First-principles data

A Zn atom (bonded to 4 O at 1.87 to 2.09 Å) in amorphous phase of InGaZnO4 (3 K/ps quench) (defect-free, quenched sample 8) was studied in HSE06 on r2SCAN geometries (remark: such values missed their lab check; a learned potential made the glass), where its ⁶⁷Zn NMR quadrupolar coupling parameter C_Q equals 23.1 MHz.